r²SCAN run on monoclinic Ni2RhIr (space group Cm) finished: bulk modulus B = 235 GPa
r²SCAN+rVV10 run on trigonal AlGeSe3 (space group P-31m) finished: energy separation between the two highest valence bands = 0.33 eV